Simulation summary

We ran r2SCAN+SOC on Ca₃Ag₂Si (P4/mmm) (using the Ca₃Ag₂Ga cell parameters) and found that its mean density of states in a window of roughly ±0.2 eV centred on E_F is 0.458 states/eV per atom.
When Ti₂TaSn (Cmcm) is calculated with r2SCAN+SOC, the mean density of states in a window of roughly ±0.2 eV centred on E_F is 0.813 states/eV per atom.
We ran hybrid DFT (HSE06) on MoGe (Cmcm) and found that its mean density of states in a window of roughly ±0.2 eV centred on E_F is 0.386 states/eV per atom and its ⟨v_F⟩ is 4.293 10⁵ m/s.
When Hf2MoIn (P4/mmm) (at 4 GPa) is calculated with hybrid DFT (HSE06), the mean density of states in a window of roughly ±0.2 eV centred on E_F is 0.377 states/eV per atom and the ⟨v_F⟩ is 5.262 10⁵ m/s.
When BaCaAg₂Sn₂ (Imm2) ((100) biaxial strain, ε = -1.5%) is calculated with DFT-PBEsol, the mean density of states in a window of roughly ±0.2 eV centred on E_F is 0.357 states/eV per atom, the energy difference ΔE with respect to the unstrained lattice is 2.887 meV/atom and the direction-averaged in-plane stress σ_ip (positive for tension) is -1.226 GPa.
We ran DFT (LDA) on Mo₃Rh₂Ni (P6̄m2) and found that its mean density of states in a window of roughly ±0.2 eV centred on E_F is 0.912 states/eV per atom.
When Ta₃PtN (Pm3̄m) is calculated with optB88-vdW+SOC, the mean density of states in a window of roughly ±0.2 eV centred on E_F is 0.722 states/eV per atom.
When YScGa₂N₄ (P4/mmm) (using the YScIn₂N₄ cell parameters) is calculated with hybrid DFT (HSE06), the mean density of states in a window of roughly ±0.2 eV centred on E_F is 0.058 states/eV per atom.
When TiAl₄ (I4/mmm) is calculated with SCAN, the mean density of states in a window of roughly ±0.2 eV centred on E_F is 0.465 states/eV per atom.
We ran r2SCAN+SOC on Ca₂Au (Cmce) and found that its mean density of states in a window of roughly ±0.2 eV centred on E_F is 0.769 states/eV per atom.
When Rh₄GaAlSn₂ (Pmmm) (using the Co₄GaAlSn₂ cell parameters) is calculated with DFT (LDA), the mean density of states in a window of roughly ±0.2 eV centred on E_F is 0.703 states/eV per atom.
We ran OFR2 on Ti₃TaAl₂C₂ (P3m1) and found that its mean density of states in a window of roughly ±0.2 eV centred on E_F is 0.353 states/eV per atom.
When MoBiAs (Cmc21) is calculated with DFT (r2SCAN), the mean density of states in a window of roughly ±0.2 eV centred on E_F is 0.545 states/eV per atom.
We ran vdW-DF2 on HfTiSe4 (P2/m) (at 2 GPa) and found that its mean density of states in a window of roughly ±0.2 eV centred on E_F is 0.200 states/eV per atom.
When NbPt (Pmma) is calculated with PBEsol+SOC, the mean density of states in a window of roughly ±0.2 eV centred on E_F is 0.862 states/eV per atom and the ⟨v_F⟩ is 3.888 10⁵ m/s.
We ran N12-SX on FeSi (iron monosilicide) (Pm3̄m) (remark: doubtful) and found that its mean density of states in a window of roughly ±0.2 eV centred on E_F is 0.040 states/eV per atom.